Compound  Symmetry  Case  Method  Result
monoclinic GePO3F  P21/c  at a temperature of 300 K  r2SCAN+rVV10  median speed of the phonons responsible for heat conduction along the easiest heat-flow direction 2.2 km s⁻¹; κ-weighted median phonon lifetime for transport along the most conductive direction 4.4 ps
ZnSeO3  P21/c  -  r2SCAN  lattice vibrational free energy at 50 K 64 meV per atom; lattice vibrational free energy at 100 K 62 meV per atom; lattice vibrational free energy at 200 K 50 meV per atom; lattice vibrational free energy at 298 K 30 meV per atom; lattice vibrational free energy at 600 K -67 meV per atom; lattice vibrational free energy at 1000 K -250 meV per atom